Q: What does DFT-r2SCAN give for AlGaOS3Zn (P1, No. 1)?
A: The volume per atom is 19 A^3/atom.